* m-hafnia, hydrogen-zirconium pair (Hᵢ–Zr_{Hf}), spin magnetic moments of 1 and 0 μB in charge states 0 and -1, respectively, metastable in charge state 0: HSE06 (remark: one charge is never the lowest (negative U); such barriers missed their lab check, and real ones can be far lower) classical capture barrier from the configuration-coordinate curves (electron capture at charge 0) 0.21 eV, Marcus capture barrier (electron capture at charge 0) 0.22 eV